Task: estimate the DFT-PBE result for Ni (collinear AFM, moments changing sign from one (001) plane to the next) (remark: doubtful: it includes the strain energy of another functional's geometry).
Answer: energy relative to the ferromagnetic start 58.34 meV per Ni atom